First-principles data

formula & case & method & remark & stable charge state q for any E$_F$ in the a-In$_3$GaZn$_2$O$_8$ gap [e] \\
\hline
oxygen vacancy near the a-Al$_2$O$_3$/a-In$_3$GaZn$_2$O$_8$ interface & 2.3 Å from interface 1 in a-In$_3$GaZn$_2$O$_8$, coordinated by 2 Ga and 1 Zn & TASK & one site in one model; shallow levels aren't counted; includes a wider rearrangement of the stack; a lower structure may be missing & 2 \\
oxygen vacancy near the a-HfO$_2$/a-In$_3$GaZn$_2$O$_8$ interface & a-HfO$_2$ side, 5.5 Å from interface 2, site with 3 Hf nearest neighbors & HISS & one site in one model; shallow levels aren't counted; a lower structure may be missing & 2 \\